Task: estimate the DFT (r2SCAN) result for C at the O position in hexagonal La2O3 in P-3m1, #164 (spin magnetic moments of 1 and 0 μB in charge states +5 and +4, respectively, metastable in charge state +5) (remark: it has rearranged away from the named sites; one charge is never the lowest (negative U); an unsure charge correction; one charge would lose its carrier to a band; the host also self-traps holes; such energies were too low in their lab check).
Answer: vertical optical ionization energy, hole to the valence band, initial charge state +5 1.42 eV